{"compound": "Ga dangling bond (backed by three N) after F addition, near the Si3N4/GaN(1-100) interface", "system": "0.6 Å into the GaN from interface 1", "method": "r2SCAN meta-GGA", "remark": "one site in one model; the site was built around H, so may be tight; a lower structure may be missing; the passivant also bonds to other atoms; not checked against measurements", "binding energy (positive if bound) relative to interstitial F 5.6 Å into the GaN (Fermi level at mid-gap of GaN) [eV]": 3.04, "binding energy (positive if bound) relative to interstitial F 5.6 Å into the GaN (Fermi level at the CBM of GaN) [eV]": 3.04}